Simulation summary

rev-vdW-DF2//r2SCAN+rVV10 predicts that the etch step (*N)3SiF + HF(g) + NH3(g) → (*N)2SiF2 + *NH + NH3(g) (HF breaking the Si-N back bond, with NH3 as the proton's relay) on non-crystalline Si3N4 with surface concentrations [NH2] = 4.3 nm⁻² and [NH] = 4.3 nm⁻² (attack on the 1.74 Å bond of the Si with pre-reaction bonds to F (1.61 Å) and N (1.74, 1.74, 1.75 Å), in a cell of 1.16 nm²) (remark: not checked against measurements; one patch of a glass that a learned potential made; one site of one small amorphous model; the surface is metastable, as it has a lower form) has a co-adsorption energy of the two reactant molecules (negative if bound) of -1.39 eV.
HSE06+rVV10 on r2SCAN+rVV10 geometries gives single Ru atom on freestanding 1H-MoSe2 monolayer with one Se vacancy in the top Se layer (remark: the same calculation in r2SCAN+rVV10 missed its lab check) a maximum binding energy over all sites, relative to the free atom (positive = bound) of 4.75 eV, an ETS − E_free atom for penetration through the sheet of -1.43 eV, a most favourable site energy, adatom on the perfect sheet taken as zero of -2.57 eV and an energy of the penetration transition state referenced to the adatom on the pristine sheet of 0.75 eV.